DFT results

* α-quartz SiO2 (P3221), Hf on Si's site next to interstitial Li, charge 0, spin 1/2, about C2 symmetry, nucleus: O with 1 Si at 1.60 Å and 1 Hf at 1.94 Å, 1.94 Å from the atom with the most spin, mean of 2 alike: r²SCAN on HSE06 geometries (remark: this charge is never the stable one; in a test radical the isotropic part was over 25% off the all-electron value) isotropic ¹⁷O hyperfine constant A_iso -8.76 MHz, axial component of the ¹⁷O hyperfine tensor, (A∥ − A_iso)/2 -1.41 MHz
* monoclinic HfO2, Sn_{Hf}-Y_{Hf}, charge +1, spin 1, about C1 symmetry, nucleus: O with 1 Sn at 2.01 Å, 1 Hf at 2.10 Å, 1 O at 2.25 Å and 1 Y at 2.38 Å, 3.02 Å from the atom with the most spin: DD-PBE0 on HSE06 geometries isotropic ¹⁷O hyperfine constant A_iso -19.5 MHz, axial component of the ¹⁷O hyperfine tensor, (A∥ − A_iso)/2 -27.7 MHz, ¹⁷O C_Q 6.15 MHz, atomic spin population (Voronoi partitioning) 0.349 electrons
* alpha-quartz GeO2 (P3121), H_{i}-H_{i}, charge +1, spin 1/2, about C1 symmetry, nucleus: O with 1 H at 0.98 Å and 2 Ge at 1.80 to 2.19 Å, 2.19 Å from the atom with the most spin: PBEsol on HSE06 geometries (remark: this charge is never the stable one) isotropic ¹⁷O hyperfine constant A_iso -202 MHz, axial component of the ¹⁷O hyperfine tensor, (A∥ − A_iso)/2 -16.2 MHz, ¹⁷O C_Q 7.12 MHz, atomic spin population (Voronoi partitioning) 0.121 electrons
* hafnon (HfO4Si), B_{Si}-B_{Si}, charge -1, spin 1/2, about C1 symmetry, nucleus: O with 1 B at 1.45 Å and 2 Hf at 2.13 to 2.23 Å, 2.51 Å from the atom with the most spin: r²SCAN on HSE06 geometries (remark: this charge is never the stable one; in a test radical the isotropic part was over 25% off the all-electron value) isotropic ¹⁷O hyperfine constant A_iso -5.87 MHz, axial component of the ¹⁷O hyperfine tensor, (A∥ − A_iso)/2 -10.1 MHz
* antiferrodistortive O3SrTi, Os_{Ti}, charge +2, spin 1, about C1 symmetry, nucleus: O with 1 Os at 1.88 Å, 1 Ti at 2.12 Å and 2 Sr at 2.71 to 2.79 Å, 1.88 Å from the atom with the most spin, mean of 2 alike: DD-PBE0 on HSE06 geometries (remark: some of the distortion may be the host's own) isotropic ¹⁷O hyperfine constant A_iso -2.17 MHz, axial component of the ¹⁷O hyperfine tensor, (A∥ − A_iso)/2 -8.60 MHz, atomic spin population (Voronoi partitioning) 0.094 electrons
* ordered Hf0.5Zr0.5O2 (Pc), Al_{Hf}-Ta_{Hf}, polar orthorhombic phase, Hf and Zr in alternate (001) planes, charge +1, spin 1/2, about C1 symmetry, nucleus: O with 1 Al at 1.96 Å, 1 Hf at 2.05 Å and 1 Zr at 2.19 Å, 2.41 Å from the atom with the most spin: HSE06 isotropic ¹⁷O hyperfine constant A_iso -30.0 MHz, axial component of the ¹⁷O hyperfine tensor, (A∥ − A_iso)/2 -24.3 MHz, ¹⁷O C_Q -1.66 MHz, EFG asymmetry parameter η 0.49, atomic spin population (Voronoi partitioning) 0.143 electrons, spin-up minus spin-down s occupation in the atom's PAW sphere 0.005 electrons
* α-Al2O3, N_{O}-Zr_{Al}, charge -1, spin 1/2, about C1 symmetry, nucleus: O with 3 Al at 1.80 to 1.95 Å and 1 Zr at 2.09 Å, 2.09 Å from the atom with the most spin: PBEsol on HSE06 geometries isotropic ¹⁷O hyperfine constant A_iso 2.21 MHz, axial component of the ¹⁷O hyperfine tensor, (A∥ − A_iso)/2 -6.62 MHz, ¹⁷O C_Q 2.15 MHz, atomic spin population (Voronoi partitioning) 0.073 electrons
* monoclinic Ga2O3, Ca_{Ga}-V_{O}, charge 0, spin 1/2, on the O site with 3 Ga at a mean 1.91 Å and the Ga site with 6 O at a mean 2.00 Å, about C1 symmetry, nucleus: O with 3 Ga at 1.83 to 1.95 Å, 1.83 Å from the atom with the most spin: r²SCAN on HSE06 geometries (remark: this charge is never the stable one; in a test radical the isotropic part was over 25% off the all-electron value) isotropic ¹⁷O hyperfine constant A_iso -50.8 MHz, axial component of the ¹⁷O hyperfine tensor, (A∥ − A_iso)/2 -11.2 MHz
* baddeleyite (O2Zr), Ga_{Zr}-La_{Zr}, charge -1, spin 1/2, about C1 symmetry, nucleus: O with 1 Ga at 1.93 Å, 1 O at 2.12 Å, 1 Zr at 2.13 Å and 1 La at 2.48 Å, 2.12 Å from the atom with the most spin: DD-PBE0 on HSE06 geometries (remark: this charge is never the stable one) isotropic ¹⁷O hyperfine constant A_iso -63.3 MHz, axial component of the ¹⁷O hyperfine tensor, (A∥ − A_iso)/2 -75.2 MHz, atomic spin population (Voronoi partitioning) 0.465 electrons
* MgO (Fm-3m), Pd on Mg's site, charge 0, spin 1, about Oh symmetry, nucleus: O with 5 Mg at 2.04 to 2.11 Å and 1 Pd at 2.20 Å, 2.2 Å from the atom with the most spin, mean of 6 alike: r²SCAN on HSE06 geometries (remark: in a test radical the isotropic part was over 25% off the all-electron value) isotropic ¹⁷O hyperfine constant A_iso -33.6 MHz, axial component of the ¹⁷O hyperfine tensor, (A∥ − A_iso)/2 -9.73 MHz
* anatase (O2Ti), Mn_{Ti}, charge +1, spin 2, about Cs symmetry, nucleus: O with 1 Mn at 1.94 Å and 2 Ti at 2.10 to 2.32 Å, 1.94 Å from the atom with the most spin: PBEsol on HSE06 geometries (remark: a lower, rearranged state exists; a state with opposed spins is lower; the ground state is unsure; not a gapped ground state in this method) isotropic ¹⁷O hyperfine constant A_iso -7.09 MHz, axial component of the ¹⁷O hyperfine tensor, (A∥ − A_iso)/2 -23.6 MHz, ¹⁷O C_Q -8.18 MHz, atomic spin population (Voronoi partitioning) 0.669 electrons
* sinoite (N2OSi2), Cr_{Si}, charge -1, spin 3/2, about C1 symmetry, nucleus: O with 1 Si at 1.59 Å and 1 Cr at 1.84 Å, 1.84 Å from the atom with the most spin: r²SCAN on HSE06 geometries (remark: in a test radical the isotropic part was over 25% off the all-electron value) isotropic ¹⁷O hyperfine constant A_iso -2.95 MHz, axial component of the ¹⁷O hyperfine tensor, (A∥ − A_iso)/2 -2.93 MHz